DFT results

Q: What does r²SCAN give for La3MnFeS7 in P63?
A: The average spin moment m_s per Mn site including the moments it induces is 4.89 μ_B and the average spin moment m_s per Fe site including the moments it induces is 4.9 μ_B.

Task: estimate the r²SCAN result for BaFe2AsP in I4mm.
Answer: average spin moment m_s per Fe site including the moments it induces 2.91 μ_B

Task: estimate the r²SCAN result for Tl3Fe2S4 in Pnma.
Answer: average spin moment m_s per Fe site including the moments it induces 4.14 μ_B

Task: estimate the r²SCAN result for NbVFe2 in P4/mmm.
Answer: average spin moment m_s per V site including the moments it induces 1.44 μ_B and average spin moment m_s per Fe site including the moments it induces 1.93 μ_B

Q: What does r²SCAN give for Cs3TcF7 in P4/mbm?
A: The average spin moment m_s per Tc site including the moments it induces is 3 μ_B.

Task: estimate the r²SCAN+U result for MgSnVF6 in P-31c.
Answer: average spin moment m_s per V site including the moments it induces 3 μ_B

Q: What does r²SCAN give for MnAlP in Pnma (remark: With all its spins parallel, the crystal lies 95 meV per spin above this order in r2SCAN, which is far less than in the model. So its spins don't follow the model, and none of these values can be relied on)?
A: The average spin moment m_s per Mn site including the moments it induces is 1.98 μ_B.

Q: What does r²SCAN give for ScZr2Al2 in P4/mbm?
A: The average spin moment m_s per Sc site including the moments it induces is 0.27 μ_B and the average spin moment m_s per Zr site including the moments it induces is 0.10 μ_B.

Task: estimate the r²SCAN+U+rVV10 result for Sr2MnBr6 in P21/c.
Answer: average spin moment m_s per Mn site including the moments it induces 5 μ_B

Task: estimate the r²SCAN+U result for CoZrF6 in R-3m.
Answer: average spin moment m_s per Co site including the moments it induces 3 μ_B

Task: estimate the r²SCAN+U+rVV10 result for Cs2Ag2MnCl6 in C2/m.
Answer: average spin moment m_s per Mn site including the moments it induces 5 μ_B

Task: estimate the r²SCAN result for Cu2NiSbS4 in I-42m.
Answer: average spin moment m_s per Ni site including the moments it induces 1.11 μ_B

Q: What does r²SCAN+U give for Li4CrSnO6 in C2?
A: The average spin moment m_s per Cr site including the moments it induces is 2 μ_B.

Q: What does r²SCAN+U+rVV10 give for PbMoCl6 in C2/c?
A: The average spin moment m_s per Mo site including the moments it induces is 2 μ_B.

Q: What does r²SCAN+U give for RbTl2VF6 in P21/c?
A: The average spin moment m_s per V site including the moments it induces is 2 μ_B.

Task: estimate the r²SCAN result for Cs3FeSe3 in Cmce.
Answer: average spin moment m_s per Fe site including the moments it induces 4.7 μ_B